formula	symmetry	case	expt.	theory	remark	result
MoNiSi	Pnma	-	-	r²SCAN	-	volume 12.6 Å³ per atom
DyNd3	P63/mmc	-	-	r2SCAN+rVV10	4f moments left out	net moment 0.00 μB per atom
Nb2LiO5	Cmcm	-	-	HSE	-	theoretical band gap 0.00 eV
GaMn6HfGe5	P6mm	(0001) face	-	r²SCAN	-	adsorption energy of O by r2SCAN -0.46 eV; adsorption energy of N by r2SCAN -0.42 eV; adsorption energy of N less that of O by r2SCAN 0.038 eV
Al5Ni2Ce	Immm	-	-	r²SCAN	-	density 4.90 g/cm³; energy above competing phases -23 meV/atom; cohesive energy 4.52 eV/atom; states at Fermi level 0.40 per eV per atom
Cu3AsTe4	I-42m	-	-	r²SCAN	-	shear modulus 22 GPa; Young's modulus 58 GPa
Mn3K2F8	C2/m	(31-1) face	-	r2SCAN+U	-	surface energy 0.34 J/m²
Sm2C2Te	C2/c	(31-1) face	-	r²SCAN	-	work function 3.15 eV
BiErO3	R3c	(11-23) face	-	r2SCAN+rVV10	-	surface energy 1.18 J/m²
LaRhC2	P41	-	-	r²SCAN	-	bulk modulus 150 GPa
cubic perovskite CsCdF3	Pm-3m	-	-	HSE	-	theoretical least direct gap 6.71 eV; theoretical band gap with spin-orbit coupling 5.41 eV
H-phase AlTi2N	-	face: (0 0 1), rich: N	-	r²SCAN	-	surface energy of the lowest termination of (001) at the N-rich limit 1.70 J/m²; work function of the lowest termination of (001) at the N-rich limit 4.00 eV
CaSr5O6	C2/m	-	-	the study of doping limits (r2SCAN, against HSE06's band edges)	-	n-type doping limit below the conduction-band bottom -0.20 eV; p-type doping limit above the valence-band top 0.20 eV
BaPdF4	I4/mcm	-	-	HSE	-	theoretical band gap 3.78 eV
garnet Nd3Li3Te2O12	-	-	-	r²SCAN	4f moments left out	volume that the loosest Li atom takes up -1.9 Å³; change of the cell's net moment with one Li atom removed 1 μB
Y2BaSe4	Pnma	-	-	r²SCAN	-	shear modulus 29 GPa; Young's modulus 74 GPa
WTi9Sc8B36	R-3m	(0001) face	-	GGA-PBEsol	-	surface energy 3.67 J/m²
Al4SnO7	C2/c	-	-	r2SCAN+rVV10	-	volume 12.9 Å³ per atom
tetragonal perovskite sodium tantalum oxide	-	-	NaTaO3 (orthorhombic, Pnma): band gap = 4.1 eV (direct)	HSE	-	theoretical least direct gap 4.20 eV
CdMgSi2P4	I-4	(110) face, against: water	-	r2SCAN+rVV10	-	semilocal ionisation energy 5.70 eV; semilocal electron affinity 4.04 eV
Ag2GeS3	Cmc21	(100) surface	-	the study of adsorption in HSE06 (starting from r2SCAN's structures)	-	adsorption energy of CO by HSE06 -0.16 eV
orthorhombic manganese orthovanadate	-	-	-	r²SCAN	-	density 4.33 g/cm³; energy above competing phases -13 meV/atom; cohesive energy 5.58 eV/atom
Al3AgLu2	R-3m	-	-	r²SCAN	-	net moment 0.00 μB per atom
Bi2Pb2Te5	P-3m1	-	-	r2SCAN+rVV10	-	volume 34.8 Å³ per atom